Cd₄S₂TeSe (space group #121); PBEsol; ΔHf -0.52 eV atom⁻¹
CdZnSeS (space group #160); SevenNet-l3i5+D3(BJ) (machine-learned potential); ΔHf -0.64 eV atom⁻¹
PtSe₂, freestanding sheet; PET-OMAD-S+D3(BJ) (machine-learned potential); ΔHf -0.14 eV atom⁻¹
CsSnIClBr (space group #47), (3,3) superlattice; r2SCAN; ΔHf -1.41 eV atom⁻¹